Calculated properties

crystal, space group, theory, remark, enthalpy of mixing ΔH_mix from the P1̄ end members NbS₃ and VS₃ [meV atom⁻¹]
NbV3S12, P1, MACE-MPA-0 (machine-learned potential), doubtful: it includes the strain energy of another functional's geometry, 12.71